First-principles data

Within DD-RSH-CAM with spin-orbit coupling, AlCuHg2S4 (I-4) is found to have a calculated electronic band gap of 1.84 eV. B2HfNi2 (I4/mmm) was studied in r2SCAN meta-GGA, where its calculated electronic band gap equals 0.00 eV.